DFT results

compound; symmetry; method; calculated minimum direct band gap [eV]
OsTlO3; R-3; HSE06; 0.351